{"formula": "Zr₄AuHgC₂", "sg": "P-6m2", "xc": "DFT (PBEsol)", "density of states within about 0.2 eV of the Fermi level [states/eV per atom]": 0.618}
{"formula": "TaCu₃Al₂", "sg": "P6₃/mmc", "xc": "HSE12+SOC", "theoretical band gap [eV]": 0.00}
{"formula": "Ca₂Pd₂GaSn₃", "sg": "Cm", "case": "at 0.5 GPa", "xc": "HSE12s", "volume [Å³/atom]": 22.0}
{"formula": "Hf₃V₄N₇", "sg": "C2/m", "xc": "DFT (PBEsol)", "lowest optical phonon at the zone centre (negative if imaginary) [cm⁻¹]": 82.18}
{"formula": "C₈H₄N₂Se₂", "sg": "P2₁/c", "xc": "HSE06+D3", "lowest optical phonon at the zone centre (negative if imaginary) [cm⁻¹]": 30.52}
{"formula": "K2NaTa3O9", "sg": "P-3m1", "case": "-2.4% biaxial strain in the (0001) plane", "xc": "HSE06 hybrid DFT", "strain normal to the (0001) plane [%]": 2.108}
{"formula": "LuPt2Ni", "sg": "P4/mmm", "xc": "PET-OMat-S (machine-learned potential)", "bulk modulus [GPa]": 165}
{"formula": "Ti2TaC", "sg": "P63/mmc", "case": "at 5 GPa", "xc": "r2SCAN meta-GGA", "lattice constant a [Å]": 2.973, "lattice constant c [Å]": 14.53, "density [g/cm³]": 8.622, "mean distance to the nearest neighbour [Å]": 2.313, "shortest distance from Ti to its first shell of neighbours [Å]": 2.093, "longest distance from Ti to its first shell of neighbours [Å]": 2.093}
{"formula": "PbNb₂S₆", "sg": "P-31m", "xc": "HSE06 hybrid DFT", "theoretical band gap [eV]": 0.46}
{"formula": "Ag2FeGeSe4", "sg": "Pmn21", "xc": "DFT (PBEsol)", "remark": "not the ground state", "formation energy [eV/atom]": -0.12, "experimental value": "Ag2FeGeSe4 (phase not stated): formation enthalpy -221.1 kJ/mol (298 K, second of two phase regions, EMF of galvanic cells)"}
{"formula": "YBa₂Au₃O₆", "sg": "P4/mmm", "case": "on the lattice of YBa2Cu3O6", "xc": "HSE06 hybrid DFT", "remark": "doubtful", "density of states within about 0.4 eV of the Fermi level [states/eV per atom]": 0.118}
{"formula": "ordered Na₀.₈Li₀.₂I", "sg": "R-3m", "case": "+2% biaxial strain in the (11-20) plane", "xc": "HSE06 hybrid DFT", "strain normal to the (11-20) plane [%]": -1.522}
{"formula": "RhRu7", "sg": "Fm-3m", "xc": "HSE06 hybrid DFT", "density of states within about 0.2 eV of the Fermi level [states/eV per atom]": 0.663}
{"formula": "NbIrCuAl", "sg": "P4/nmm", "xc": "PET-OMAD-S (machine-learned potential)", "energy relative to the F-43m order [meV/atom]": 11.06}
{"formula": "Hg₂Ge₂PAs₃", "sg": "Pc", "xc": "SevenNet-l3i5 (machine-learned potential)", "formation energy [eV/atom]": 0.04}
{"formula": "Ta₅Mn₄Co", "sg": "P4/mmm", "xc": "PBEsol+SOC", "net magnetic moment [μB/atom]": 0.15}
{"formula": "Cu6V2S4TeSe3", "sg": "Cm", "xc": "r2SCAN meta-GGA", "shortest distance from Se to its first shell of neighbours [Å]": 2.338, "longest distance from Se to its first shell of neighbours [Å]": 2.434}
{"formula": "BaSc₂FeO₆", "sg": "R-3", "xc": "DFT (PBEsol)", "density of states within about 0.2 eV of the Fermi level [states/eV per atom]": 0.551, "spin polarisation near the Fermi level [%]": -100, "largest spin moment on one atom [μB]": 1.603}
{"formula": "NiAuAg₃In", "sg": "P-6m2", "xc": "PET-OMat-S (machine-learned potential)", "formation energy [eV/atom]": 0.03}
{"formula": "Cu2TeBr6", "sg": "R-3", "xc": "HSE06+D3(BJ)", "theoretical smallest direct gap [eV]": 2.594, "hole mass (harmonic mean over directions) [m_e]": 1.202}
{"formula": "Ge₆SSe₃Te₂", "sg": "P3m1", "case": "+3% biaxial strain in the (0001) plane, other dimensions held", "xc": "HSE06 hybrid DFT", "theoretical smallest direct gap [eV]": 1.045, "hole mass (harmonic mean over directions) [m_e]": 0.395, "mean in-plane stress, positive in tension [GPa]": 3.381}
{"formula": "ordered Ge₁.₅Si₁.₅N₄", "sg": "R3", "case": "-1.5% uniaxial strain along [0001]", "xc": "LC-ωPBE", "theoretical smallest direct gap [eV]": 10.71}
{"formula": "CeNF", "sg": "R-3m", "xc": "DFT (PBEsol)", "remark": "doubtful", "mean electron effective mass [m_e]": 5.83}
{"formula": "Cs₂HAuI₆", "sg": "I4/mmm", "xc": "DFT (PBEsol)", "theoretical smallest direct gap [eV]": 0.840}